Simulation summary

According to r²SCAN, Sr6ZnAl2 (space group Immm) has a closest Al–Al contact distance of 2.58 Å, a shortest Sr–Al distance of 3.34 Å and a shortest Sr–Zn distance of 3.54 Å.
According to r²SCAN, Mg2ZrIn3 (space group #65) has a bare conduction-electron plasma energy Ep of 4.03 eV, a lowest unscreened intraband plasma energy over electric-field directions of 3.60 eV, a lowest bulk plasmon energy of 12.64 eV, a solar absorptance αs (opaque) of 40 %, a visible transmittance T_vis at a film thickness of 10 nm of 14 % and a hyperbolic spectral bandwidth Δ(ħω) of 0.00 eV.
According to r2SCAN+U, MnRh2O6 (space group #136) has a single-crystal elastic constant C11 of 284 GPa, a single-crystal elastic constant C12 of 247 GPa, a single-crystal elastic constant C13 of 174 GPa, a single-crystal elastic constant C33 of 497 GPa, a single-crystal elastic constant C44 of 124 GPa and a single-crystal elastic constant C66 of 231 GPa.
According to r2SCAN+rVV10, C3H20Cl2N2O5Pt (space group P-1) has a calculated Eg of 2.39 eV.